LAK on r²SCAN geometries run on amorphous In-Ga-Zn oxide (In:Ga:Zn = 1:3:2), O atom (bonded to 2 Ga and 2 Zn at 1.86 to 2.11 Å), defect-free, quenched sample 4 (remark: such values missed their lab check; a learned potential made the glass) finished: C_Q(¹⁷O) = -1.97 MHz
LAK on r²SCAN geometries run on am-InGaZnO4, O atom (bonded to 1 In and 2 Ga; 3.97 Å from the defect) at an O vacancy holding one H (charge -1; as H on metal; the missing O was bonded to 3 In and 1 Zn; nearest metals Zn at 1.7 Å, In at 2.0 Å, In at 2.3 Å, In at 2.3 Å and Zn at 3.0 Å) (remark: such values missed their lab check; a learned potential made the glass; it may ionize in a larger cell; metals trap two of the electrons, and in HSE06 such forms are almost never as stable as charge +1) finished: C_Q(¹⁷O) = 3.57 MHz
LAK on r²SCAN geometries run on amorphous In-Ga-Zn oxide (In:Ga:Zn = 1:1:4), O atom (bonded to 1 In, 1 Ga and 2 Zn; 3.20 Å from the defect) at an O vacancy (charge +2; the missing O was bonded to 1 In and 3 Zn; nearest metals Zn at 2.0 Å, Zn at 2.3 Å, In at 2.4 Å, Zn at 2.6 Å and Zn at 3.3 Å) (remark: such values missed their lab check; a learned potential made the glass) finished: C_Q(¹⁷O) = 4.13 MHz
HSE06 on r²SCAN geometries run on amorphous 4:2:3 indium-gallium-zinc oxide, O atom (bonded to 3 Ga and 1 Zn; 4.00 Å from the defect) at interstitial H (charge -1; as a hydroxyl; nearest metals Zn at 2.7 Å, Ga at 2.7 Å, Zn at 2.7 Å, In at 2.8 Å and In at 3.0 Å) (remark: such values missed their lab check; a learned potential made the glass; metals trap two of the electrons, and in HSE06 such forms are almost never as stable as charge +1; includes a lasting rearrangement of the glass) finished: C_Q(¹⁷O) = 2.48 MHz
HSE06 on r²SCAN geometries run on a-In-Ga-O (cation ratio In:Ga = 3:1), O atom (bonded to 3 In and 1 Ga; 2.70 Å from the defect) at interstitial H (charge -1; as a hydroxyl; nearest metals In at 2.6 Å, Ga at 2.8 Å, Ga at 2.8 Å, In at 2.9 Å and Ga at 3.0 Å) (remark: such values missed their lab check; a learned potential made the glass; it may ionize in a larger cell; metals trap two of the electrons, and in HSE06 such forms are almost never as stable as charge +1; the sign means little, as η is near 1) finished: C_Q(¹⁷O) = 2.93 MHz
LAK on r²SCAN geometries run on amorphous In-Zn oxide (In:Zn = 1:3), O atom (bonded to 1 In and 3 Zn; 2.63 Å from the defect) at interstitial H (charge -1; as a hydroxyl; nearest metals Zn at 2.3 Å, Zn at 2.4 Å, Zn at 2.5 Å, Zn at 2.7 Å and Zn at 2.9 Å) (remark: such values missed their lab check; a learned potential made the glass; it may ionize in a larger cell; metals trap two of the electrons, and in HSE06 such forms are almost never as stable as charge +1; includes a lasting rearrangement of the glass) finished: C_Q(¹⁷O) = 2.64 MHz
r2SCAN meta-GGA run on amorphous 1:3:6 indium-gallium-zinc oxide, O atom (of a hydroxyl; neighbours Ga at 1.85 Å (which has 5 O), Ga at 2.04 Å (5 O); H at 0.982 Å; 0.98 Å from the defect) at interstitial H (charge +1; as a hydroxyl; nearest metals Zn at 2.4 Å, Ga at 2.4 Å, Ga at 2.5 Å, Ga at 2.5 Å and Zn at 2.6 Å) (remark: such values missed their lab check; a learned potential made the glass; includes a lasting rearrangement of the glass) finished: C_Q(¹⁷O) = 6.59 MHz, asymmetry parameter η of the electric field gradient tensor = 0.60
HSE06 on r²SCAN geometries run on amorphous In-Ga-Zn oxide (In:Ga:Zn = 1:2:1), O atom (bonded to 2 Ga and 1 Zn; 3.28 Å from the defect) at interstitial H (charge +1; as a hydroxyl; nearest metals Ga at 2.5 Å, Ga at 2.5 Å, In at 2.6 Å, Ga at 2.9 Å and Ga at 3.3 Å) (remark: such values missed their lab check; a learned potential made the glass) finished: C_Q(¹⁷O) = 4.69 MHz
r2SCAN meta-GGA run on amorphous 5:1:6 indium-gallium-zinc oxide, O atom (bonded to 1 In, 1 Ga and 2 Zn; 3.04 Å from the defect) at an O vacancy (charge +2; the missing O was bonded to 3 In and 1 Zn; nearest metals In at 2.4 Å, In at 2.5 Å, Zn at 2.7 Å, In at 2.9 Å and Zn at 3.1 Å) (remark: such values missed their lab check; a learned potential made the glass) finished: C_Q(¹⁷O) = 4.51 MHz, asymmetry parameter η of the electric field gradient tensor = 0.23
HSE06 on r²SCAN geometries run on amorphous 4:1:1 indium-gallium-zinc oxide, O atom (bonded to 2 In, 1 Ga and 1 Zn; 2.98 Å from the defect) at interstitial H (charge -1; as H on metal; nearest metals Zn at 1.6 Å, In at 1.8 Å, In at 3.0 Å, Ga at 3.2 Å and In at 3.2 Å) (remark: such values missed their lab check; a learned potential made the glass; usually not the lowest form at this charge) finished: C_Q(¹⁷O) = -2.16 MHz
r2SCAN meta-GGA run on amorphous In-Ga-Zn oxide (In:Ga:Zn = 3:1:1), O atom (bonded to 2 In and 2 Zn; 3.15 Å from the defect) at interstitial H (charge -1; as H on metal; nearest metals Zn at 1.6 Å, Zn at 1.7 Å, In at 2.6 Å, In at 2.7 Å and In at 3.5 Å) (remark: such values missed their lab check; a learned potential made the glass; usually not the lowest form at this charge; includes a lasting rearrangement of the glass; the sign means little, as η is near 1) finished: C_Q(¹⁷O) = 2.11 MHz, asymmetry parameter η of the electric field gradient tensor = 0.93
LAK on r²SCAN geometries run on amorphous 2:2:1 indium-gallium-zinc oxide, O atom (bonded to 2 In and 1 Ga at 1.80 to 2.12 Å) (the lower in coupling of 2 such), defect-free, quenched sample 2 (remark: such values missed their lab check; a learned potential made the glass) finished: C_Q(¹⁷O) = -3.57 MHz
r2SCAN meta-GGA run on amorphous Ga2O3, O atom (bonded to 3 Ga; 3.18 Å from the defect) at an O vacancy holding two H (charge 0; as two H on metals; the missing O was bonded to 4 Ga; nearest metals Ga at 1.8 Å, Ga at 2.1 Å, Ga at 2.2 Å, Ga at 2.3 Å and Ga at 3.2 Å) (remark: such values missed their lab check; a learned potential made the glass) finished: C_Q(¹⁷O) = 5.74 MHz, asymmetry parameter η of the electric field gradient tensor = 0.53
r2SCAN meta-GGA run on amorphous In-Zn oxide (In:Zn = 1:1), O atom (bonded to 1 In and 3 Zn; 3.16 Å from the defect) at an O vacancy (charge +2; the missing O was bonded to 3 In and 1 Zn; nearest metals Zn at 2.1 Å, In at 2.2 Å, In at 2.5 Å, In at 2.7 Å and Zn at 3.4 Å) (remark: such values missed their lab check; a learned potential made the glass; the sign means little, as η is near 1) finished: C_Q(¹⁷O) = 4.03 MHz, asymmetry parameter η of the electric field gradient tensor = 0.98
r2SCAN meta-GGA run on a-Ga-Zn-O (cation ratio Ga:Zn = 1:5), O atom (bonded to 4 Zn; 2.61 Å from the defect) at an O vacancy holding one H (charge -1; as H on metal; the missing O was bonded to 2 Ga and 1 Zn; nearest metals Ga at 1.7 Å, Zn at 1.8 Å, Ga at 2.5 Å, Zn at 3.1 Å and Zn at 3.3 Å) (remark: such values missed their lab check; a learned potential made the glass; metals trap two of the electrons, and in HSE06 such forms are almost never as stable as charge +1; the sign means little, as η is near 1) finished: C_Q(¹⁷O) = -1.70 MHz, asymmetry parameter η of the electric field gradient tensor = 0.95
HSE06 on r²SCAN geometries run on amorphous 3:1:2 indium-gallium-zinc oxide, O atom (bonded to 2 In and 2 Zn; 3.58 Å from the defect) at an O vacancy (charge +2; the missing O was bonded to 1 In, 1 Ga and 2 Zn; nearest metals Zn at 2.3 Å, In at 2.7 Å, Zn at 2.7 Å, Ga at 2.9 Å and Ga at 3.3 Å) (remark: such values missed their lab check; a learned potential made the glass) finished: C_Q(¹⁷O) = -1.94 MHz
HSE06 on r²SCAN geometries run on a-In-Zn-O (cation ratio In:Zn = 1:2), O atom (bonded to 1 In and 3 Zn; 2.99 Å from the defect) at an O vacancy (charge 0; the missing O was bonded to 1 In and 3 Zn; nearest metals In at 1.9 Å, Zn at 2.0 Å, Zn at 2.5 Å, Zn at 2.6 Å and Zn at 3.3 Å) (remark: such values missed their lab check; a learned potential made the glass; the structure isn't a minimum in HSE06; includes a lasting rearrangement of the glass) finished: C_Q(¹⁷O) = -1.00 MHz
HSE06 on r²SCAN geometries run on amorphous 3:2:1 indium-gallium-zinc oxide, O atom (bonded to 1 In, 1 Ga and 1 Zn at 1.85 to 2.16 Å) (the higher in coupling of 2 such), defect-free, quenched sample 1 (remark: such values missed their lab check; a learned potential made the glass) finished: C_Q(¹⁷O) = 6.08 MHz
LAK on r²SCAN geometries run on amorphous 2:1:1 indium-gallium-zinc oxide, O atom (bonded to 3 In and 1 Zn; 3.24 Å from the defect) at interstitial H (charge +1; as a hydroxyl; nearest metals Zn at 2.6 Å, In at 2.6 Å, In at 2.6 Å, Zn at 3.0 Å and Ga at 3.0 Å) (remark: such values missed their lab check; a learned potential made the glass) finished: C_Q(¹⁷O) = -1.90 MHz
LAK on r²SCAN geometries run on amorphous 2:1:3 indium-gallium-zinc oxide, O atom (bonded to 1 In and 3 Zn; 3.16 Å from the defect) at interstitial H (charge -1; as H on metal; nearest metals Zn at 1.6 Å, Zn at 1.7 Å, In at 2.9 Å, In at 3.1 Å and Zn at 3.3 Å) (remark: such values missed their lab check; a learned potential made the glass; usually not the lowest form at this charge) finished: C_Q(¹⁷O) = -1.46 MHz
HSE06 on r²SCAN geometries run on am-In2O3, O atom (neighbours In at 2.07 Å (which has 5 O), In at 2.08 Å (6 O), In at 2.10 Å (5 O); 2.94 Å from the defect) at an O vacancy (charge +2; the missing O was bonded to 3 In; nearest metals In at 2.4 Å, In at 2.6 Å, In at 2.8 Å, In at 3.8 Å and In at 3.9 Å) (remark: such values missed their lab check; a learned potential made the glass) finished: C_Q(¹⁷O) = 6.23 MHz, asymmetry parameter η of the electric field gradient tensor = 0.46
HSE06 on r²SCAN geometries run on amorphous Ga-Zn oxide (Ga:Zn = 1:2), O atom (bonded to 2 Ga and 1 Zn at 1.89 to 1.92 Å), defect-free, quenched sample 1 (remark: such values missed their lab check; a learned potential made the glass) finished: C_Q(¹⁷O) = -3.38 MHz
LAK on r²SCAN geometries run on a-In-Ga-O (cation ratio In:Ga = 1:1), O atom (bonded to 2 In and 1 Ga; to 2 In and 2 Ga without the defect; 3.89 Å from the defect) at interstitial H (charge -1; as H on metal; nearest metals Ga at 1.8 Å, In at 2.0 Å, In at 2.7 Å, In at 3.1 Å and In at 3.4 Å) (remark: such values missed their lab check; a learned potential made the glass; usually not the lowest form at this charge; includes a lasting rearrangement of the glass; the sign means little, as η is near 1) finished: C_Q(¹⁷O) = 3.44 MHz
r²SCAN with semicore states run on amorphous In-Ga-Zn oxide (In:Ga:Zn = 2:1:2), O atom (bonded to 3 Zn at 1.93 to 1.97 Å), defect-free, quenched sample 4 (remark: such values missed their lab check; a learned potential made the glass) finished: C_Q(¹⁷O) = 3.78 MHz